Calculated properties

At the an optimally tuned hybrid level, Mg₂TiSiO₆ [R3̄, rhombohedral] shows a calculated E_g of 6.34 eV.